DFT results

The (11-20) surface of CdZn4Se4Te in R3m (4.1 Å film) was studied in HISS+SOC, where its E$_{vac}$ − E$_{CBM}$ equals 3.0 eV. The (100) face of monoclinic bismuth vanadium oxide (BiVO$_4$) in C2 (12.6 Å thin film) was studied in MS2, where its E$_{vac}$ − E$_{CBM}$ equals 4.8 eV. Within PBEsol, the (10-10) surface of β-SrCN2 in R-3m (4.6 Å film) is found to have an E$_{vac}$ − E$_{CBM}$ of 2.4 eV. Within r2SCAN+D3(BJ)-ATM, the (010) face of monoclinic strontium calcium oxide (SrCa$_5$O$_6$) in C2/m (10.3 Å thin film) is found to have an E$_{vac}$ − E$_{CBM}$ of 1.2 eV. A sheet of Hf2ZrS4Se2 was studied in r2SCAN+D3(BJ)-ATM, where its E$_{vac}$ − E$_{CBM}$ equals 5.1 eV. Within HSE06, the rhombohedral In$_3$Al$_2$N$_4$As (11$\bar{2}$0) surface in R3m (5.3 Å thin film) is found to have an E$_{vac}$ − E$_{CBM}$ of 4.3 eV. The (11$\bar{2}$0) face of trigonal sodium strontium oxide (Na$_2$SrO$_2$) in P$\bar{3}$m1 (5.6 Å thin film) was studied in r2SCAN+D3(BJ)-ATM, where its E$_{vac}$ − E$_{CBM}$ equals 1.6 eV. Te substituting for Se (site 2 of 5) in a sheet of W2Mo3Se10 (1 in 20) was studied in LAK (remark: doubtful), where its E$_{vac}$ − E$_{CBM}$ equals 3.6 eV.